At the DFT (PBEsol) level, F6LiNa5 (P-3m1, No. 164) shows a computed smallest direct gap of 6.080 eV.
At the PBE+D3(BJ) level, rhombohedral Bi2Se3 (R-3m, No. 166) shows a computed smallest direct gap of 0.157 eV. As measured, it has a band gap of 0.28 eV (tetradymite type).
According to HSE06 hybrid DFT, Al2O6PbTi (I-42m, No. 121) (at 10 GPa) has a computed smallest direct gap of 2.016 eV.
At the PBE0 level, Hf4SSe6Te (Pm) (+2.4% biaxial strain in the (001) plane, other dimensions held) shows a computed smallest direct gap of 1.350 eV.
At the HSE06 hybrid DFT level, HgSeTe2Zn2 (I-4m2, No. 119) shows a computed smallest direct gap of 1.117 eV.
At the HSE06@PBE level, HfLi2O6W (R3, No. 146) shows a computed smallest direct gap of 4.947 eV.
According to r2SCAN meta-GGA, KLaHf2O6 (Amm2) has a computed smallest direct gap of 4.280 eV.
According to revTPSS, AlMg2O6Ta (P4/mmm, No. 123) has a computed smallest direct gap of 2.623 eV.